DFT results

Compound; Theory; Remark; Result
amorphous Ti0.68La0.18Nb0.14O1.98; r2SCAN+rVV10; a learned potential made the glass; "mass density 4.616 g cm⁻³; Young's modulus 106 GPa; average number of nearest neighbors per cation 6.07; avg. bond length 2.085 Å; ΔE_form -3.35 eV atom⁻¹"
amorphous In0.83Sn0.12Si0.05Ox; r2SCAN+rVV10; a learned potential made the glass; "mass density 6.699 g cm⁻³; Young's modulus 115 GPa; average number of nearest neighbors per cation 5.64; avg. bond length 2.135 Å; ΔE_form -1.86 eV atom⁻¹"
amorphous B55Al24Ge12Si9 oxide; r2SCAN+rVV10; a learned potential made the glass; "mass density 2.369 g cm⁻³; Young's modulus 43.4 GPa; average number of nearest neighbors per cation 3.54; avg. bond length 1.564 Å; ΔE_form -2.58 eV atom⁻¹"
amorphous hafnium silicon oxynitride (Hf0.62Si0.38O1.455N0.364); r2SCAN with HSE06's shift; a learned potential made the glass; "calculated optical gap E_opt from Tauc extrapolation 4.38 eV; refractive index at 633 nm 2.022"
amorphous Al0.58Si0.28Ca0.14O1.57; r2SCAN with HSE06's shift; a learned potential made the glass; "calculated optical gap E_opt from Tauc extrapolation 5.92 eV; refractive index at 633 nm 1.615"
amorphous Te0.66Ge0.18In0.16; r2SCAN+rVV10; a learned potential made the glass; "mass density 5.639 g cm⁻³; Young's modulus 24.9 GPa; mean coordination number ⟨r⟩ 3.00; avg. bond length 2.792 Å; ΔE_form -0.0900 eV atom⁻¹"
amorphous In56Sn44 oxide; r2SCAN with HSE06's shift; a learned potential made the glass; refractive index at 633 nm 2.106
amorphous zirconium aluminum oxynitride (Zr0.67Al0.33O0.752N0.722); r2SCAN+rVV10; a learned potential made the glass; "mass density 4.910 g cm⁻³; Young's modulus 158 GPa; average number of nearest neighbors per cation 5.33; avg. bond length 2.082 Å; ΔE_form -2.50 eV atom⁻¹"
amorphous B0.77C0.23 (density 1.886 g/cm³); r2SCAN+rVV10; a learned potential made the glass; "Young's modulus 208 GPa; mean coordination number ⟨r⟩ 4.80; avg. bond length 1.727 Å; ΔE_form 0.394 eV atom⁻¹; pressure (p) -6.0 GPa"
amorphous Ge0.45Se0.3Te0.18In0.07; r²SCAN; a learned potential made the glass; static relative permittivity 25.0
amorphous Si0.91Al0.09Ox; r2SCAN with HSE06's shift; a learned potential made the glass; "calculated optical gap E_opt from Tauc extrapolation 7.50 eV; refractive index at 633 nm 1.478"
amorphous Si71P17Al12 oxide; r2SCAN with HSE06's shift; a learned potential made the glass; "calculated optical gap E_opt from Tauc extrapolation 7.51 eV; refractive index at 633 nm 1.485"
amorphous In0.77Al0.16Sn0.07Ox; r2SCAN with HSE06's shift; a learned potential made the glass; refractive index at 633 nm 2.051
amorphous Al0.6Ti0.4O1.7; r2SCAN with HSE06's shift; a learned potential made the glass; "calculated optical gap E_opt from Tauc extrapolation 4.20 eV; refractive index at 633 nm 2.001"
amorphous InSnOx (In:Sn = 52:48); r2SCAN+rVV10; a learned potential made the glass; "mass density 6.740 g cm⁻³; Young's modulus 118 GPa; average number of nearest neighbors per cation 5.74; avg. bond length 2.112 Å; ΔE_form -1.77 eV atom⁻¹"
amorphous Te0.4Ge0.34As0.26; r2SCAN with HSE06's shift; a learned potential made the glass; refractive index at 1550 nm 4.425
amorphous 78SnO2–9.9Ga2O3–12.1WO3 (mol%); r²SCAN; a learned potential made the glass; static relative permittivity 13.6
amorphous Sn0.58Ga0.3W0.12O1.97; r2SCAN with HSE06's shift; a learned potential made the glass; "calculated optical gap E_opt from Tauc extrapolation 3.17 eV; refractive index at 633 nm 2.032"
amorphous silicon calcium zirconium oxynitride (Si0.65Ca0.26Zr0.09O0.799N0.628); r²SCAN; a learned potential made the glass; static relative permittivity 9.75
amorphous 32.5Al2O3–31.8ZrO2–27.8SrO–7.9HfO2 (mol%); r²SCAN; a learned potential made the glass; static relative permittivity 12.4
amorphous Ta0.68Ba0.21Bi0.11O2.08; r²SCAN; a learned potential made the glass; static relative permittivity 19.6
amorphous Y0.7Ti0.3O1.65; r2SCAN with HSE06's shift; a learned potential made the glass; "calculated optical gap E_opt from Tauc extrapolation 4.67 eV; refractive index at 633 nm 2.073"
amorphous Fe71Co18Nb11; r²SCAN; a learned potential made the glass; "mass density 8.028 g cm⁻³; mean coordination number ⟨r⟩ 12.7; avg. bond length 2.628 Å; ΔE_form 0.111 eV atom⁻¹"
amorphous Ge36Se64; r2SCAN with HSE06's shift; a learned potential made the glass; refractive index at 1550 nm 2.561